Simulation summary

crystal, system, functional, remark, "Franck–Condon (vertical) transition level from charge +1 to 0, above E_v of a-La2O3 [eV]", "reorganization energy in the final charge state, q = +1 → 0 [eV]", configuration coordinate displacement ΔQ for the +1/0 transition [amu^½ Å]
V_O near the a-La2O3/a-SiO2 interface, "at a depth of 4.6 Å in amorphous SiO2 from interface 2, 2-fold coordinated by Si", DFT-HSE06, one site in one model; a metastable level; includes a wider rearrangement of the stack; not converged with the cell's size; this method missed its lab check; includes rebonding, 4.68, 4.55, 26.3